Calculated properties

crystal  space group  system  theory  remark  result
AuAlS2  I4/mcm  constrained to the InAlS2 lattice  DFT-HSE06  -  calculated E_gap 0.00 eV
C11b Cr2Al  -  +0.8% isotropic strain within the (110) plane  MACE-MPA-0 (machine-learned potential)  without LO-TO splitting  highest optical phonon frequency at Γ 331 cm-1
RePtMo2S8  P-6m2  -  r²SCAN+D3(BJ)  -  lowest optical-branch frequency at the BZ center (negative for an imaginary mode) 17.08 cm-1
V2IrC  R-3m  -  r²SCAN+SOC  -  density of states N(E) averaged over approximately EF ± 0.2 eV 0.678 states/eV per atom; mean Fermi velocity ⟨vF⟩ 3.462 10⁵ m/s
AlInWO6  P312  -1% biaxial strain in the (10-10) plane  DFT-r2SCAN  -  elastic strain energy 2.874 meV atom⁻¹; mean in-plane stress σ∥ (positive = tensile) -4.422 GPa
Cs2ZrBr5I  I4mm  +0.8% isotropic strain within the (100) plane  DFT-PBEsol  without LO-TO splitting  highest optical phonon frequency at Γ 226 cm-1
LiHSe  Cc  +1.6% uniaxial deformation along [001], cell otherwise fixed  DFT-PBEsol  -  lowest optical-branch frequency at the BZ center (negative for an imaginary mode) 73.28 cm-1
AlLaCu  P4/nmm  -  DFT-r2SCAN  -  calculated E_gap 0.00 eV
YAgO2  P63/mmc  -  DFT-r2SCAN  -  density 5.759 g/cm³; average nearest-neighbour interatomic distance 2.113 Å; cell parameter a 3.504 Å; unit cell dimension c 12.41 Å; average nearest-neighbor distance at the 2-coordinate Ag site 2.059 Å
Pd9Mg2Zn  P-3m1  -  DFT-PBEsol  -  formation enthalpy -0.40 eV/atom
NbBrCl  P3m1  -  HSE06+D3(BJ)  doubtful: the cells may be in different spin or electronic states, so their differences needn't come from the stated change  lowest optical-branch frequency at the BZ center (negative for an imaginary mode) 169.5 cm-1
CuPt4  I4/m  +1.6% biaxial strain in the (001) plane  PET-MAD-S 1.6 (machine-learned potential)  -  elastic strain energy 3.839 meV atom⁻¹; mean in-plane stress σ∥ (positive = tensile) 2.467 GPa
ZrSnPtS6  P3m1  -  rVV10  -  conduction-band effective mass 0.55 mₑ
HfTiCN  I41md  -  PET-MAD-S 1.6 (machine-learned potential)  -  lowest optical-branch frequency at the BZ center (negative for an imaginary mode) 155.3 cm-1
AsSO3F  P21/m  -  DFT-r2SCAN  -  formation enthalpy -1.36 eV/atom
MgPtCu2  P4/mmm  -  DFT-r2SCAN  -  ρ(300 K) 4.2 micro-ohm cm